First-principles data

| crystal | system | method | remark | initial-state O 1s binding-energy shift (relative to its element's mean in the defect-free film) [eV] | initial-state O 1s binding-energy shift (relative to the same atom without the defect) [eV] |
|---|---|---|---|---|---|
| amorphous InGaZnO4 with a low mass density of 5.53 g cm⁻³ | O atom (bonded to 2 In and 1 Zn; 3.65 Å from the defect) at an O vacancy holding two H (charge 0; as two H on metals; the missing O was bonded to 1 In, 1 Ga and 1 Zn; nearest metals Zn at 2.6 Å, In at 2.6 Å, Ga at 2.7 Å, Zn at 2.9 Å and Zn at 3.2 Å) | DFT-r2SCAN | not checked against measurements; a learned potential made the glass; with the core hole its sign may differ | -0.52 | 0.08 |